Formula  Space group  System  Theory  Remark  Result
orthorhombic Mg₅Y  No. 65  applied [001]–[100] shear of +2.4%  DFT-PBEsol  -  minimum optical phonon frequency ω_min at the Γ point (imaginary modes negative) 138.9 cm^-1
rhombohedral Zr₂Rh₃Si  No. 166  -  LDA (VWN)  -  D(E) averaged from about 0.2 eV below to about 0.2 eV above EF 0.673 states/eV per atom
rhombohedral CdGa₄As₄Se  No. 160  -  PET-OMat-S+D3(BJ) (machine-learned potential)  without LO-TO splitting  highest-frequency Γ mode without LO–TO splitting 267 cm^-1
rhombohedral Pd₃Co₂CuIn₆  No. 148  -  DFT-PBEsol  without LO-TO splitting  highest-frequency Γ mode without LO–TO splitting 219 cm^-1
HgZnS2  P3m1  -  Stillinger-Weber (force field)  without LO-TO splitting  highest-frequency Γ mode without LO–TO splitting 451 cm^-1
rhombohedral TaW₆  No. 166  -  DFT (LDA)  -  D(E) averaged from about 0.2 eV below to about 0.2 eV above EF 0.404 states/eV per atom
tetragonal TaRu₂Co  No. 123  -  PET-OMat-S (machine-learned potential)  -  E_f -0.2 eV atom⁻¹
PtSSe  R-3m  +5.4% shear strain between [1-100] and [0001]  r²SCAN+D3(BJ)  -  minimum optical phonon frequency ω_min at the Γ point (imaginary modes negative) 28.36 cm^-1
rhombohedral ordered Cd₀.₈Zn₀.₂S₀.₈Se₀.₂  No. 160  -  r²SCAN+D3(BJ)  -  CBM effective mass 0.15 m_e
orthorhombic HfAlSi  No. 43  -  optB88-vdW  -  E_f -0.3 eV atom⁻¹
trigonal Cs₆OPo₂  No. 164  -  DFT-PBEsol  without LO-TO splitting  highest-frequency Γ mode without LO–TO splitting 212 cm^-1
monoclinic ordered InGa₀.₅Al₀.₅Sb₀.₅As₂.₅  No. 8  -  DFT (r2SCAN)  -  cell volume per atom 27 Å3/atom
orthorhombic Al₂ZrO₅  No. 63  (001) in-plane biaxial strain of -0.5%  DFT (r2SCAN)  -  minimum optical phonon frequency ω_min at the Γ point (imaginary modes negative) -66.26 cm^-1; mean clamped-ion dielectric constant 3.439; zero-frequency electronic refractive index (directional average) 1.855
rhombohedral Hf₂NiAl₃  No. 166  -  SCAN  -  D(E) averaged from about 0.2 eV below to about 0.2 eV above EF 0.786 states/eV per atom
LiRuSb2O6  R3  -  SevenNet-l3i5 (machine-learned potential)  doubtful: it relaxed to a cell whose proportions differ from the given one's by over 8%  polycrystalline shear modulus in the Voigt-Reuss-Hill approximation 33.49 GPa; Hill Young's modulus EH 86.84 GPa; second-order elastic constant C11 151.1 GPa; second-order elastic constant C12 70.38 GPa; second-order elastic constant C13 42.85 GPa; second-order elastic constant C33 76.78 GPa
monoclinic K₄InI₃Br₂  No. 12  uniaxial strain ε = +3% along [010]  WC  -  theoretical min. direct gap 2.773 eV